DFT results

compound & symmetry & system & theory & remark & result \\
\hline
As2Se5 & Fdd2 & - & r2SCAN+rVV10 & without LO-TO splitting & highest-frequency Γ mode without LO–TO splitting 299 cm^-1 \\
monoclinic MnLi$_2$O$_3$ & - & - & r2SCAN+U & - & rms atomic displacement of lithium per Cartesian direction at 0 K 0.085 Å; rms atomic displacement of manganese per Cartesian direction at 0 K 0.034 Å; rms atomic displacement of oxygen per Cartesian direction at 0 K 0.051 Å \\
α-strontium germanate & - & 300 K & r2SCAN & - & cubic anharmonic force as a percentage of the harmonic force at classical thermal displacements 16; percentage share of four-phonon interactions in the scattering of heat-conducting phonons 8; percentage contribution of tunneling to thermal conductivity 18 \\
TiHf$_2$S$_6$ & C2/m & free holes & r2SCAN with spin–orbit coupling & The undoped crystal's own electrons and holes change the coefficient by 10 μV/K or more up to 10¹⁸ per cm³ at 600 K and up to 10¹⁹ at 900 K, and the second set's often at heavier doping and lower temperature too. Those values hang on the gap, and on giving electrons and holes the same relaxation time. r2SCAN usually makes a gap too narrow. HSE06 gives these bands a gap of 1.28 eV & thermoelectric power (TEP) at 900 K with doping of 1e+18 per cubic centimetre 156 uV/K; thermoelectric power (TEP) at 900 K with doping of 1e+19 per cubic centimetre 374 uV/K; thermoelectric power (TEP) at 900 K with doping of 1e+20 per cubic centimetre 312 uV/K; thermoelectric power (TEP) at 900 K with doping of 1e+21 per cubic centimetre 134 uV/K \\
NaCl-type lanthanum phosphide & - & - & r2SCAN+rVV10 & may be too low, without LO-TO splitting & maximum phonon wavenumber 296 cm^-1 \\
CdZnTe2 & I-42d & - & HSE06 with spin–orbit coupling & - & ratio of electrical conductivity to relaxation time at 900 K without doping 0.00018 ×10¹⁸ per Ω m s \\
KAlO2 & Fd-3m & - & r2SCAN & has imaginary modes & largest imaginary phonon frequency -178 cm^-1; maximum phonon wavenumber 1027 cm^-1; highest LO phonon frequency at Γ 1027 cm^-1 \\
Pt2CrSe6 & C2/m & at 300 K & r2SCAN+rVV10 & - & median velocity of phonons carrying heat along the best-conducting direction 1.8 km/s; median τ$_{ph}$ (heat carriers, highest-κ direction) 19 ps \\